Computed values

TaPt2SSe5 (space group P3m1), neutral Pt-site vacancy (next to 3 S and 3 Se), 36-atom supercell, referenced to the pure elements; mBEEF (remark: doubtful: it includes the strain energy of another functional's geometry); formation energy 4.35 eV